rev-vdW-DF2 run on SiHI2 on Ni/Si-terminated NiSi(111) + 1.9 Me-amd/nm² precoverage, 1.54 nm² cell, Me-amd: N,N'-dimethylacetamidinate (remark: the layer rearranges into a higher form than its reference, and a lower one may exist; the search may have missed a lower arrangement of the layer) finished: shortest Si–Ni bond length between adsorbate and surface = 2.35 Å, minimum Si-Si bond length between adsorbate and surface = 2.45 Å, longest I–Si bond in the adsorbed species = 2.66 Å, Si–H bond length in the adsorbate = 1.50 Å